| Compound | Space group | System | Functional | Surface formation energy [J/m2] |
|---|---|---|---|---|
| Sc3CoC4 | Immm | (100) facet, 6.8 Å thin film | CHGNet 0.3.0 (machine-learned potential) | 1.16 |